Calculated properties

InAl3 (Pmmm), (110) surface, 9.6 Å film
functional: DFT-PBE
calculated band gap: 0.00 eV

SnGeSi4 (Imm2)
functional: GLLB-SC
calculated band gap: 0.62 eV